Simulation summary

[harmonic transition-state theory on RPBE//rev-vdW-DF2] the reaction Ru(EtCp)(dmpd)* → Ru(EtCp)* + dmpd* on Ru(0001), dmpd: 2,4-dimethylpentadienyl (remark: an adsorbed state has a lower form, perhaps behind a barrier; only an estimate, as no saddle converged; the reactant is unbound in this method, so this means little): base-10 logarithm of the forward reaction rate constant in s⁻¹ at 200 °C = 3.7, base-10 logarithm of the forward reaction rate constant in s⁻¹ at 300 °C = 5.3, base-10 logarithm of the forward reaction rate constant in s⁻¹ at 400 °C = 6.3
[DD-PBE0 on HSE06 geometries] HfO₄Si (space group I4₁/amd), Si_{Hf}, charge -1, spin 1/2, about C1 symmetry, nucleus: Si with 3 O at 1.74 to 1.78 Å, part of the defect and with the most spin (remark: the isotropic part lacks core polarization): Fermi-contact hyperfine coupling a for silicon-29 = -2643 MHz, A_dip(²⁹Si) (A∥ = A_iso + 2A_dip) = -49.2 MHz
[LAK on r2SCAN geometries] amorphous indium gallium zinc oxide with an atomic ratio of In:Ga:Zn = 3:1:1, In atom (neighbours O at 2.08, 2.13, 2.14 and 2.15 Å; nearest metal Ga at 3.08 Å; 1.92 Å from the defect) at an O vacancy (charge +1; the missing O was bonded to 4 In; nearest metals In at 1.9 Å, In at 2.1 Å, In at 2.3 Å, In at 2.8 Å and Zn at 3.8 Å) (remark: not checked against measurements; a learned potential made the glass; the structure isn't a minimum in HSE06; the isotropic part lacks core polarization; this form is never the stable one in HSE06): isotropic ¹¹⁵In HFCC = 835 MHz, principal value of A(¹¹⁵In) with the smallest magnitude = 792 MHz, principal value of A(¹¹⁵In) with the second-largest magnitude = 794 MHz, A_max(¹¹⁵In) (hyperfine principal value of largest magnitude) = 920 MHz
[DFT-r2SCAN] the Σ3 (771)/(113)[1-10] asymmetric tilt grain boundary in rock-salt MgO (remark: from thin grains and few k-points, so it can be tenths of an eV off; the two grains' band edges are offset, which narrows the gap): highest occupied level vs. bulk VBM = 0.69 eV, lowest unoccupied state energy referenced to the bulk conduction-band minimum = -1.27 eV
[DFT-r2SCAN] ordered Hf₀.₅Zr₀.₅O₂ (space group Pc), Mg_{Hf}, net spin 1 μB at charge -1 and 0 μB at charge -2 (remark: one charge is never the lowest (negative U)): ΔQ in the one-dimensional configuration coordinate diagram (-1/-2) = 2.37 amu^½ Å, largest atom displacement on changing charge state, -1/-2 = 0.14 Å
[DFT-r2SCAN] low-density a-InGaZnO₄ model with ρ = 4.75 g·cm⁻³, Zn atom (bonded to 4 O at 1.90 to 2.09 Å), defect-free, quenched sample 2 (remark: such values missed their lab check; a learned potential made the glass): ⁶⁷Zn C_Q = 22.6 MHz, asymmetry parameter η of the electric field gradient tensor = 0.78
[DFT-r2SCAN] rearranged form of amorphous SiO2 with F, one impact of a neutral 15 eV Ar atom, incident along the normal, aimed at a point 0.1 Å from the middle of the widest gap between the top atoms, on a line that passes 1.84 Å from F 0.5 Å below the top and 1.56 Å from O 1.2 Å below the top, slab at 0 K, at the moment of the greatest force on the projectile (remark: not checked against measurements; one trajectory, not a mean; a learned potential made the glass): potential energy relative to the slab at rest and the projectile at infinity = 7.77 eV
[ωB97X-D3(BJ)] gaseous HfMe, name: methylhafnium: Hirshfeld atomic charge of Hf = 0.21 e, net Hirshfeld charge on the Me ligand = -0.21 e, Hirshfeld atomic spin population of hafnium = 0.98, CH3 spin population (Hirshfeld) = 0.01
[RPBE on r2SCAN geometries] NTa (space group P6̄m2), Ni diffusion via vacancies, on Ta's site, paired with a vacancy of Ta, rich limits set by the pure elements or spontaneous vacancies, ignoring other compounds (remark: the same calculation in r2SCAN missed its lab check; a lower path may be missing; diffusion in real samples may be far faster): activation energy of diffusion with equilibrium vacancies, Ta-rich = 5.33 eV, activation energy of diffusion with equilibrium vacancies, N-rich = 3.44 eV
[RPBE//r2SCAN+rVV10] Si(110), with one H on each top Si atom, after replacing 9.6 H per nm² by F, 1.25 nm² cell (remark: r2SCAN+rVV10 missed its lab check on level shifts): modification-induced vacuum level shift, measured against the potential deep inside the slab = 1.62 eV
[RPBE//rev-vdW-DF2] SiH₃Cl_ad → SiH₃_ad + Cl_ad on TiSi₂(021) (C49 phase, Si termination, axes b > c > a) (remark: not checked against measurements): energy of reaction with all species adsorbed separately = -1.02 eV
[ωB97M-V//ωB97X-D3(BJ)] gas-phase reaction RuO4 + Si(OH)(NH2)3 → RuO3(OSi(NH2)3)(OH), second reactant: a molecular model of a silanol on nitride; surface modeled: silicon nitride (remark: not checked against measurements): singlet TS enthalpy relative to isolated reactants (T = 298 K) = 116.5 kJ/mol
[r2SCAN+rVV10] amorphous HfO2 with 6.7 OH per nm², inhibitor layer of hexanethiol (bound by HexSH + OH* → C6H13S* + H2O), 1.19 nm² cell, 0.8 molecules per nm² (remark: one patch of a glass that a learned potential made): slab HOMO energy vs. vacuum = -5.82 eV, conduction band minimum of the slab relative to vacuum = -1.49 eV
[r2SCAN+rVV10] one Ar atom on free-standing graphene with a divacancy whose 4 rim atoms are replaced by N: ΔE_ZPE from the free gas to the transition state for permeation = 0.043 eV
[DFT-r2SCAN] SiGe (F-43m) with Sb replacing 1.56% of the Si atoms (3.7×10²⁰ cm⁻³), ordered alloy, periodic array of neutral dopants, at the undoped r2SCAN lattice (remark: not checked against measurements): mean linear strain ε_lin if the fixed-cell constraint were released = 0.134 %, linear lattice strain per unit dopant concentration = 3.65 Å³, calculated bandgap shift caused solely by the dopants' lattice strain = 0.006 eV
[HSE06 on r2SCAN geometries] amorphous In-Ga-O with In:Ga = 3:1, In atom (neighbours O at 2.04, 2.10, 2.16, 2.22 and 2.34 Å; nearest metal Ga at 3.16 Å; 2.38 Å from the defect) at an O vacancy (charge +1; the missing O was bonded to 3 In and 1 Ga; nearest metals Ga at 1.8 Å, In at 2.3 Å, In at 2.4 Å, In at 3.2 Å and In at 3.7 Å) (remark: a learned potential made the glass; it may ionize in a larger cell; this form is never the stable one in HSE06): s contribution to the local spin moment in the PAW sphere = 0.011 electrons, p-orbital spin population in the atom's PAW sphere = 0.005 electrons, d component of the site-projected spin magnetisation (PAW sphere) = 0.003 electrons
[ωB97M-V/SMD//B3LYP-D4] aqueous cleavage of the Si-O bond of Si(OH)2-O in the ring Si(OH)2O(SiH2O)4 (a cluster model of SiO2) by water, 3 further explicit waters, in pure water, associative path (remark: this method missed its lab check): electronic energy ΔE of the prereaction complex referenced to the free reactants = -49.1 kJ/mol, Eel(TS1, Si-O formation) − Eel(separated reactants) = -6.9 kJ/mol, first-intermediate (adduct) electronic energy relative to the free reactants = -13.1 kJ/mol, electronic energy of the transition state involving 2 hydrogen transfers (TS2) referenced to the infinitely separated reactants = 18.3 kJ/mol, ΔE_elec of INT2 (adduct) vs. separated reactants = 12.1 kJ/mol, relative electronic energy of TS3 (H transfer, separated reactants set to zero) = 15.5 kJ/mol
[ωB97M-V/SMD//B3LYP-D4] the aqueous cleavage of the Si-N bond of Si(NH2)2F-NHSiH3 (a cluster model of silicon nitride) by two HF, 3 further explicit waters, etchant at 1 mol/L, its parts already together, associative path (remark: this method missed its lab check): ΔG‡ of TS4 measured from the separated reactants at 25 °C (step with 2 H transfers) = -69.8 kJ/mol, relative Gibbs energy of intermediate 4 (adduct, 25 °C, separated reactants taken as zero) = -87.2 kJ/mol, free energy of TS5 (Si-N bond breaking) at 25 °C with respect to the separated reactants = -65.5 kJ/mol, free energy of the product complex with respect to the isolated reactants at 25 °C = -146.9 kJ/mol
[harmonic transition-state theory on rev-vdW-DF2] step in which adsorbed Co(CH₂CHCH₂) and adsorbed O react to give adsorbed Co(CH₂CHCH) and adsorbed OH on Co(0001) (remark: this method missed its lab check on barriers): 200 °C forward rate constant per site at unit coverages, log10(k/s⁻¹) = 2.0, 300 °C forward rate constant per site at unit coverages, log10(k/s⁻¹) = 3.9, 400 °C forward rate constant per site at unit coverages, log10(k/s⁻¹) = 5.3, log10 of the reverse reaction rate per site in s⁻¹ at unit coverages and 300 °C = 5.2
[RPBE] Mn/Ir(111) surface alloy with 0.25 ML Mn in the top layer (remark: the added element's arrangement is assumed): E_vac − EF = 5.1 eV
[PBE0-D3(BJ)] the gas-phase reaction InH2(iBu) → InH + isobutane (remark: not checked against measurements): reaction enthalpy change, ΔH_rxn (298 K) = -21.9 kJ/mol, ΔrS(298 K, 1 bar) = 125 J/(mol K)
[r2SCAN+rVV10] NdInO₃ in the hexagonal 4H structure, stress-free (remark: not checked against measurements; the 4H hexagonal cell is probably only metastable; the 4H hexagonal cell's phonons weren't tested): relative phase energy E − E(perovskite) = 617.1 meV per formula unit
[rev-vdW-DF2//r2SCAN+rVV10] RuO₄ adsorbed on the clean α-Al₂O₃(0001) surface, coverage 0.73 per nm², intact (remark: not checked against measurements; the gap nearly closes, so it's sensitive to the cell and method): adsorption energy (negative if bound) = -1.40 eV
[DFT-PBEsol] wurtzite AlN with Ca on 12.5% of the cation sites and Hf on 12.5% of the cation sites, stress-free, one quasi-random Al36Ca6Hf6N48 cell (remark: the same calculation in r2SCAN+rVV10 missed its lab check): thickness-mode electromechanical coupling coefficient kt² = 14.5 %